Simulation summary

Crystal; Symmetry; Case; Theory; Remark; Result
Cd5ZnS5Se; P2; -; LDA; -; hole effective mass (harmonic mean over directions) 0.251 mₑ
Li3NbS4; P-43m; -; optB88-vdW; -; hole effective mass (harmonic mean over directions) 2.016 mₑ
TiPb2TaO6; Pmm2; -; PBE; -; calculated electronic band gap 0.00 eV
Ni8Ge3Si; Pmm2; +1.5% uniaxial strain along [010]; PBEsol; -; mean atomic volume 11.3 Å3/atom
Pb2TeS; P4/mmm; -; SevenNet-l3i5 (machine-learned potential); -; "Hill shear modulus 19.77 GPa; Young's modulus E in the Hill approximation 50.94 GPa; single-crystal elastic constant C11 67.57 GPa; single-crystal elastic constant C12 42.19 GPa; single-crystal elastic constant C13 11.18 GPa; single-crystal elastic constant C33 97.16 GPa"
Na3SbS4; I-43m; -; rSCAN; -; calculated electronic band gap 2.44 eV
InGa2N2As; Cm; -; r2SCAN; -; E_form -0.27 eV/atom
Zn; Fmmm; -; PBEsol; -; mean density of states in a window of roughly ±0.2 eV centred on E_F 0.235 states/eV per atom
HfZr3O8; I-42m; -3.6% biaxial strain in the (001) plane, other dimensions held; PBE0; -; calculated electronic band gap 6.80 eV
LiAg2CuSe2; P-6m2; -; HSEsol; -; calculated electronic band gap 0.00 eV
WMoS2Se2; P-6m2; +1% biaxial strain in the (0001) plane; PBE+D3(BJ); without LO-TO splitting; top zone-centre optical mode 450 1/cm
HfNbCN; P3m1; -; rev-vdW-DF2; -; "mean density of states in a window of roughly ±0.2 eV centred on E_F 0.165 states/eV per atom; ⟨v_F⟩ 4.874 10⁵ m/s"
Al3In5O12; P1; -; PBE0@PBE; -; calculated minimum direct band gap 4.032 eV
Bi2Sb4Te9; -; sheet; HSEsol; -; electron affinity (EA) 4.23 eV
W2GeSi3; Imma; at 3 GPa; PBE; -; "largest W–ligand distance in the first coordination shell 2.706 angstrom; volumetric change -1.405 %"
NaBiS2; P-6m2; -; PET-OMAD-S (machine-learned potential); -; mean atomic volume 29.0 Å3/atom
Fe3Co2Ni; P2/m; -1% biaxial strain in the (100) plane; PBE; -; "mean density of states in a window of roughly ±0.4 eV centred on E_F 0.884 states/eV per atom; degree of spin polarisation around E_F -65.14 %; largest atomic spin magnetic moment 2.741 μ_B; strain energy 2.746 meV/atom; mean in-plane normal stress in the tension-positive convention -3.604 GPa"
Al2PAs; R3m; +2.25% biaxial strain in the (11-20) plane; PBEsol; -; strain along the (11-20) plane normal -1.312 %
CaSrO4; I422; +1.5% uniaxial strain along [001]; PBEsol; -; "strain energy 1.900 meV/atom; applied uniaxial stress (σ > 0 for tension) 3.263 GPa"
LiLaTi2O6; I-42m; -; PBEsol; -; E_form -3.14 eV/atom
BN; P-6m2; +1% biaxial strain in the (0001) plane; GFN1-xTB (tight binding); doubtful; electron effective mass m* 1.54 mₑ
Pb3BrI5; P3m1; -; r2SCAN+rVV10; -; mean atomic volume 41.3 Å3/atom
InGaAl2AsSb3; Pm; +1% uniaxial strain along [010]; MACE-MPA-0 (machine-learned potential); -; mean atomic volume 29.8 Å3/atom
Mg5ZnO6; C2/m; -; HSE06@PBE; -; calculated minimum direct band gap 5.784 eV